Compound & Symmetry & Method & Density of states within about 0.2 eV of the Fermi energy [states/eV per atom] & Fermi velocity averaged over the Fermi surface [10⁵ m/s] \\
\hline
MoP & Cmcm & OFR2 & 0.593 & 5.029 \\